DFT results

At the vdW-DF level, SrPdSi (P213) (remark: doubtful: it includes the strain energy of another functional's geometry) shows an E_f of -0.8 eV per atom.